TASK on r2SCAN geometries run on Br:CdS in the wurtzite (P6₃mc) phase at [Br] = 1.2×10²¹ cm⁻³ (6.25% of the S sites), neutral dopants in a periodic supercell, lattice constants fixed at the undoped r2SCAN+rVV10 values, without SOC (remark: not checked against measurements) finished: electron–dopant scattering potential (rms matrix element × cell volume) for states 0.47 Å⁻¹ apart and 0.85 eV from the band edge = 73 eV Å³
LAK on r2SCAN geometries run on In2O3 in the Ia-3 structure with 3.12% substitution of In by Te (9.5×10²⁰ cm⁻³), uncharged dopants in a regular array, each next to 6 oxygen atoms, r2SCAN lattice as before doping, point symmetry 3 at the dopant, SOC ignored (remark: not checked against measurements; another form is close in energy, and other methods may prefer it) finished: electron–dopant scattering potential (rms matrix element × cell volume) for states 0.62 Å⁻¹ apart and 1.21 eV from the band edge = 170 eV Å³
HSE06 on r2SCAN+rVV10 geometries run on hexagonal 2H-WSe2 (P63/mmc) with Se sites 2.08% occupied by Te (6.7×10²⁰ dopants/cm³), ordered uncharged dopants in a bulk layered crystal, r2SCAN+rVV10-optimized lattice of the undoped material, spin-orbit effects ignored (remark: not checked against measurements) finished: electron–dopant scattering potential (rms matrix element × cell volume) for states 0.64 Å⁻¹ apart and 0.01 eV from the band edge = 16 eV Å³
DFT (r2SCAN) run on GaAlAs2 (space group P-4m2) in which Se replaces 3.12% of the As atoms (6.8×10²⁰ cm⁻³), ordered-alloy model without spin-orbit coupling, periodic arrangement of neutral dopant atoms, undoped bulk r2SCAN cell dimensions (remark: not checked against measurements) finished: electron–dopant scattering potential (rms matrix element × cell volume) for states 1.11 Å⁻¹ apart and 0.00 eV from the band edge = 63 eV Å³